We ran DFT (LDA) on orthorhombic intermetallic HfZrGa (Ima2, orthorhombic) (remark: doubtful: it includes the strain energy of another functional's geometry) and found that its Zr2Ga–Hf2Ga mixing energy (I4/mcm endmembers as reference) is 6.363 meV/atom. When orthorhombic intermetallic HfZr3Ga2 (Fmm2, orthorhombic) is calculated with DFT (LDA) (remark: doubtful: it includes the strain energy of another functional's geometry), the Zr2Ga–Hf2Ga mixing energy (I4/mcm endmembers as reference) is 2.560 meV/atom.